First-principles data

non-crystalline In–Ga–Zn oxide with [In]:[Ga]:[Zn] = 2:1:1, O atom (neighbours Ga at 1.93 Å (which has 5 O), Zn at 1.98 Å (4 O), In at 2.25 Å (5 O), In at 2.37 Å (5 O); 2.55 Å from the defect) at an O vacancy (charge 0; the missing O was bonded to 1 In, 1 Ga and 1 Zn; nearest metals Ga at 1.4 Å, In at 1.8 Å, Zn at 2.0 Å, In at 3.6 Å and In at 3.8 Å) by LAK on r2SCAN geometries (remark: such values missed their lab check; a learned potential made the glass; the sign means little, as η is near 1) → ¹⁷O quadrupole coupling constant (C_Q) -3.40 MHz, η (EFG) 0.94
amorphous Ga2O3, O atom (bonded to 3 Ga; 3.80 Å from the defect) at interstitial H (charge +1; as a hydroxyl; nearest metals Ga at 2.4 Å, Ga at 2.5 Å, Ga at 2.7 Å, Ga at 3.1 Å and Ga at 3.3 Å) by HSE06 on r2SCAN geometries (remark: such values missed their lab check; a learned potential made the glass; includes a lasting rearrangement of the glass) → ¹⁷O quadrupole coupling constant (C_Q) 5.90 MHz